DFT results

formula	case	theory	remark	result
amorphous SiO2 with 4.1 OH per nm²	band of the symmetric C-H stretch of CH3 bonded to C (mixed with the symmetric C-H stretch of CH2 bonded to C and O; one mode per cell) at the reacting site after the step O-H* + SiMe3(OEt) → O-SiMe2(OEt)* + CH4, 1.5 nm² cell	r2SCAN+rVV10	not checked against measurements; one small patch, and a learned potential made the glass; the product may have lower forms	out-of-plane IR intensity per cell 0.1 km/mol
GaN(10-10) with NH2 on every surface Ga and H on every surface N, one per atom	reaction NH2* + N2H4 → NHNH2* + NH3 (surface group's replacement), 0.99 nm² cell	ωB97M-V//r2SCAN+rVV10	not checked against measurements	adsorption energy before reaction (negative if bound) -0.55 eV; overall reaction energy, from separated reactants to separated products -0.01 eV; best-site reaction energy including product desorption, from separated reactants to separated products (best of the sites found) -0.17 eV; pre-desorption reaction energy, from separated reactants to adsorbed products -0.40 eV; desorption energy of the gas-phase product 0.39 eV